CdRhF6 (R-3); PET-OMat-S (machine-learned potential) (remark: without LO-TO splitting); highest-frequency Γ mode without LO–TO splitting: 568 cm-1